Simulation summary

Co<sub>2</sub>Ni<sub>3</sub>Te [P6<sub>3</sub>/m] | DFT-r2SCAN | ΔE<sub>f</sub> 0.01 eV per atom
Ba<sub>3</sub>C<sub>12</sub>O<sub>2</sub> [P-3m1] | DFT-r2SCAN | ΔE<sub>f</sub> -0.67 eV per atom